r2SCAN on HSE06 geometries gives a rhenium substitutional on titanium (Re(Ti)) in rutile TiO2 (charge 0, spin 3/2, about D2h symmetry, nucleus: Ti with 6 O at 1.92 to 2.00 Å, 2.99 Å from the atom with the most spin, mean of 2 alike) (remark: hardly checked against measurements for such a metal; much of the isotropic part may be the PAW potential's error; the orbital term is left out, and may be large; in a test radical the isotropic part was over 25% off the all-electron value) an isotropic HFCC of titanium-47 of -2.58 MHz.
r2SCAN on r2SCAN+rVV10 geometries predicts that a Mo atom (in Cl4HMo; bonded to H and 4 Cl) of reacted MoOCl4 (split into Cl4Mo (on H) and O (on Si)) on H-terminated Si(100)-(2×1) (one H per dimer atom) (adsorbed at an areal density of 0.85/nm²) (remark: other products may be lower) has a Bader charge on Mo in the ground state of 1.78 e and a local spin moment ms(Mo) in the ground state of 1.59 μ_B.
optB88-vdW//rev-vdW-DF2 gives the reaction MoF5* + SiI3* → MoF4* + SiFI3* on Mo/Si-terminated tetragonal MoSi2(110) (remark: this method puts whole depositions too far uphill) a reaction energy E_rxn, non-interacting separate adsorbates of -0.94 eV.
HSE06 on r2SCAN+rVV10 geometries predicts that a CuInP2S6-type monolayer of CuGaP2Se6 (in a form with no polar shift, on the polar form's lattice) (remark: not checked against measurements) has a relative energy (polar phase taken as zero) of 93.94 meV per 10-atom cell.
LAK on r2SCAN geometries gives an O atom (bonded to 3 In and 1 Zn; 3.85 Å from the defect) at an O vacancy holding one H (charge -1; as H on metal; the missing O was bonded to 4 In; nearest metals In at 2.0 Å, In at 2.0 Å, In at 2.5 Å, In at 2.5 Å and Zn at 3.4 Å) in amorphous oxide with a metal composition of In:Ga:Zn = 10:1:1 (remark: such values missed their lab check; a learned potential made the glass; it may ionize in a larger cell; metals trap two of the electrons, and in HSE06 such forms are almost never as stable as charge +1) a C_Q(¹⁷O) of 2.08 MHz.
r2SCAN on r2SCAN+rVV10 geometries gives one Xe atom in TiSi2O6 (amorphous) (remark: not checked against measurements; a learned potential made the glass; in some cells counted from a lower form of the glass) an insertion energy at the most favorable site (from the gas phase, negative when bound, median across 5 cells) of 0.14 eV.
r²SCAN predicts that the hydrogen interstitial complexed with antisite gallium on the antimony sublattice (H(i)–Ga(Sb)) in GaSb (charge -1, Cs but nearly C3v symmetry, local vibrational mode: the 5th highest of 5) has a fraction of the mode's kinetic energy on a Ga atom 1.70 Å from the defect's H atom of 0.35, a modal KE fraction (nearby Ga, higher value of 2) of 0.24, a fraction of the mode's kinetic energy localized on the defect's H atom of 0.21, a modal KE fraction (nearby Ga, lower value of 2) of 0.12 and a vibration angle of the defect's H atom from a ⟨110⟩ direction of 10 degrees.
HISS predicts that a germanium dangling bond back-bonded to three germanium atoms near the interface of GeO2 with Ge(001) (0.9 Å into the Ge from interface 1, total charge 0, reaction: Ge-H + NH3 → Ge-NH2 + H2) (remark: one path at one site in one model; a route with other bond changes is lower; an end point may not be fully relaxed; not checked against measurements) has a forward reaction barrier of 2.03 eV and an Ea,rev of 1.83 eV.
r²SCAN predicts that an O atom (bonded to 2 Ga and 1 Zn; 3.68 Å from the defect) at interstitial H (charge -1; as a hydroxyl; nearest metals Zn at 2.4 Å, Ga at 2.4 Å, Zn at 2.4 Å, Zn at 2.6 Å and Ga at 3.2 Å) in amorphous Ga-Zn oxide (Ga:Zn = 1:1) (remark: such values missed their lab check; a learned potential made the glass; metals trap two of the electrons; includes a lasting rearrangement of the glass) has a C_Q(¹⁷O) of 4.80 MHz and a quadrupolar asymmetry parameter ηQ of 0.74.
optB88-vdW//rev-vdW-DF2 gives SiH3CH3 adsorbed on Si-terminated tetragonal WSi2(112) precovered with 4.8 CH3 per nm² (1.24 nm² cell) (remark: the same calculation in rev-vdW-DF2 missed its lab check on clean surfaces) an energy of adsorption (negative = exothermic) of -0.31 eV and an adsorption energy difference from the bare surface (positive if weaker) of 0.07 eV.
CCSD(T)//ωB97X-D3(BJ) gives the WCl2Br2⁺ + Br + 2e⁻ channel in electron ionization of gaseous WCl2Br3 (remark: not checked against measurements; some of this molecule's thresholds have a large triples correction) a reaction threshold energy from thermochemistry at 0 K of 10.00 eV.
r2SCAN+rVV10 gives a free-standing (-111) film of 6 cation layers cut from monoclinic (P21/c) HfO2 (bare, doped with 1 Al for Hf and 1 interstitial H per 44 Å² cell, dopants in the outermost cation layer) (remark: not checked against measurements) a mean doping-induced bond-vector change in cation layer 1 from the dopant-side face of 0.34 Å, a mean doping-induced bond-vector change in cation layer 2 from the dopant-side face of 0.14 Å, a mean doping-induced bond-vector change in cation layer 3 from the dopant-side face of 0.04 Å, a mean doping-induced bond-vector change in cation layer 4 from the dopant-side face of 0.02 Å, a mean doping-induced bond-vector change in cation layer 5 from the dopant-side face of 0.01 Å and a mean doping-induced bond-vector change in cation layer 6 from the dopant-side face of 0.01 Å.
PBEsol ΔSCF on r2SCAN geometries gives Nb on Hf's site next to Zr on Hf's site in monoclinic HfO2 (P21/c) (charge +1, atom: O with 1 Nb at 1.92 Å, 1 Hf at 2.13 Å and 1 Zr at 2.23 Å, 1.9 Å from the defect) (remark: such values missed their lab check) an O 1s core-level shift relative to the same site in the perfect crystal of 0.61 eV and an O 1s core-level shift with respect to the site-averaged pristine bulk value of 0.37 eV.
r2SCAN ΔSCF predicts that an O atom (neighbours Ga at 1.80 Å (which has 4 O), Ga at 1.83 Å (4 O); 2.47 Å from the defect) at interstitial H (charge -1; as H on metal; nearest metals Ga at 1.6 Å, Ga at 1.6 Å, Ga at 2.9 Å, Ga at 3.0 Å and Ga at 3.3 Å) in amorphous Ga-Zn-O with Ga:Zn = 5:1 (remark: not checked against measurements; a learned potential made the glass; usually not the lowest form at this charge; without the cell's charged background, about 0.2 eV higher per unit of positive charge) has a ΔBE(O 1s) relative to the O mean in the defect-free film of -1.41 eV.
binary-encounter-Bethe (BEB) theory on G0W0 levels//ωB97X-D3(BJ) gives gaseous SnO2 (name: tin dioxide) (remark: not checked against measurements) a rate coefficient for ionization by electron impact (Maxwell–Boltzmann distribution, k_BT_e = 2 eV) of 1.5e-16 m³/s, a rate coefficient for ionization by electron impact (Maxwell–Boltzmann distribution, k_BT_e = 3 eV) of 1.4e-15 m³/s, a rate coefficient for ionization by electron impact (Maxwell–Boltzmann distribution, k_BT_e = 5 eV) of 9.5e-15 m³/s and a rate coefficient for ionization by electron impact (Maxwell–Boltzmann distribution, k_BT_e = 10 eV) of 5e-14 m³/s.
r2SCAN on HSE06 geometries gives a carbon self-interstitial complexed with a sulfur substitutional on carbon (C(i)–S(C)) in 4H-SiC (4H polytype, charge +1, spin 1/2, on the hexagonal site of C, about C1 symmetry, nucleus: Si with 4 C at 1.73 to 1.89 Å, 1.73 Å from the atom with the most spin) (remark: the isotropic part lacks core polarization) a Si-29 contact hyperfine constant of 26.5 MHz and an anisotropic ²⁹Si hyperfine constant b (A∥ = a + 2b) of 1.35 MHz.